amorphous-phase Al3O3N, reaction Al-O + H2 → Al-H + H-O of one molecule with one Al-O bond, one site selected as typical, initial bond length 1.84 Å, attacked Al linked to 3 O and 1 N, leaving-group O to 3 Al at 112° and 141° to the bond being broken
functional: PBE0-D3(BJ) on r2SCAN+rVV10 geometries
remark: a learned potential made the glass; the molecule falls apart with no barrier
theoretical band gap Eg of the simulation cell (Γ point, product): 5.53 eV

amorphous-phase Y2O3, reaction Y-O + HCl → Y-Cl + H-O of one molecule with one Y-O bond, for one 2.32 Å Y–O bond chosen for its low-energy transition state, attacked Y coordinated by 6 O, leaving O by 3 Y, Y–O–Y angles 96° and 131° to that bond
functional: PBE0-D3(BJ) on r2SCAN+rVV10 geometries
remark: a learned potential made the glass; the molecule falls apart with no barrier
theoretical band gap Eg of the simulation cell (Γ point, product): 6.03 eV

amorphous silicon oxycarbide with 9% C and no H (modelled as Si42C10O64), reaction Si-C + HBr → Si-Br + H-C of one molecule with one Si-C bond, at one 1.97 Å bond picked for a low product, with the attacked Si bonded to 3 O and 1 C, and the leaving C to 4 Si at angles of 100°, 110° and 111° to the bond
functional: PBE0-D3(BJ) on r2SCAN+rVV10 geometries
remark: the glass is a bond-switching model
theoretical Γ-point band gap of the cell before the molecule is introduced: 6.84 eV
theoretical reactant-state energy gap of the cell at the Gamma point (molecule alongside): 6.84 eV
theoretical band gap Eg of the simulation cell (Γ point, product): 6.69 eV

amorphous-phase Si2N2O, reaction Si-N + H2S → Si-SH + H-N of one molecule with one Si-N bond, one site selected as typical, initial bond length 1.69 Å, attacked Si linked to 3 N and 1 O, leaving-group N to 3 Si at 121° and 139° to the bond being broken
functional: PBE0-D3(BJ) on r2SCAN+rVV10 geometries
remark: a learned potential made the glass; the attacked bond doesn't fully break
theoretical HOMO–LUMO gap of the transition-state cell at Γ: 5.29 eV
theoretical band gap Eg of the simulation cell (Γ point, product): 5.32 eV

amorphous SiBCN with 8 at.% H (Si28B24N54C8H10 model), reaction Si-N + HBr → Si-Br + H-N of one molecule with one Si-N bond, at one 1.66 Å bond picked as typical, with the attacked Si bonded to 3 N and 1 C, and the leaving N to 1 B and 1 Si at an angle of 144° to the bond
functional: PBE0-D3(BJ) on r2SCAN+rVV10 geometries
remark: the glass is a bond-switching model; this glass's gap and easiest reactions may be those of defects; the molecule splits at another bond first; the attacked bond doesn't fully break
theoretical band gap Eg of the simulation cell (Γ point, product): 4.22 eV

amorphous SrTiO3, reaction Ti-O + NH3 → Ti-NH2 + H-O of one molecule with one Ti-O bond, at one 1.92 Å bond picked as typical, with the attacked Ti bonded to 5 O, and the leaving O to 3 Ti and 2 Sr at angles of 84°, 92°, 102° and 114° to the bond
functional: PBE0-D3(BJ) on r2SCAN+rVV10 geometries
remark: a learned potential made the glass; the attacked bond doesn't fully break
theoretical HOMO–LUMO gap of the transition-state cell at Γ: 5.47 eV
theoretical band gap Eg of the simulation cell (Γ point, product): 5.47 eV

amorphous-phase HfAl2O5, reaction Al-O + HCl → Al-Cl + H-O of one molecule with one Al-O bond, at one 1.99 Å bond chosen for a low-energy saddle point, where the Al under attack has 5 O neighbours and the leaving O has 2 Al and 1 Hf, its other bonds lying at 86° and 130° to this one
functional: PBE0-D3(BJ) on r2SCAN+rVV10 geometries
remark: a learned potential made the glass
theoretical Γ-point band gap of the cell before the molecule is introduced: 6.43 eV

amorphous HfSiO4, reaction Hf-O + H2S → Hf-SH + H-O of one molecule with one Hf-O bond, at one 2.06 Å bond picked as typical, with the attacked Hf bonded to 6 O, and the leaving O to 3 Hf at angles of 111° and 115° to the bond
functional: PBE0-D3(BJ) on r2SCAN+rVV10 geometries
remark: a learned potential made the glass
theoretical Γ-point band gap of the cell before the molecule is introduced: 6.71 eV
theoretical reactant-state energy gap of the cell at the Gamma point (molecule alongside): 5.96 eV